DFT results

| Formula | Case | Method | Remark | O 1s XPS binding energy shift vs. the mean over O atoms in the defect-free film [eV] |
|---|---|---|---|---|
| glassy InGaZnO4 | O atom (of a hydroxyl; neighbours Zn at 1.91 Å (which has 3 O), In at 2.11 Å (6 O), Zn at 2.40 Å (5 O); H at 0.998 Å; 1.0 Å from the defect) at interstitial H (charge -1; as a hydroxyl; nearest metals Zn at 2.2 Å, Zn at 2.4 Å, In at 2.8 Å, Ga at 2.9 Å and Zn at 3.1 Å) | LAK ΔSCF on r2SCAN geometries | a learned potential made the glass; metals trap two of the electrons, and in HSE06 such forms are almost never as stable as charge +1; includes a lasting rearrangement of the glass; without the cell's charged background, about 0.2 eV higher per unit of positive charge | 0.77 |